crystal & system & theory & Si-O distance (bond to the leaving group) [Å] & magnitude of the imaginary frequency [cm-1] \\
\hline
transition state 2 of the aqueous-phase Si(OH)₂F-OSiH₃ + HF reaction (Si–O scission, cluster model of SiO₂) & 2 further explicit waters, etchant at 1 mol/L, associative path; at this point: H transfer & B3LYP-D4/C-PCM & 1.818 & 518 \\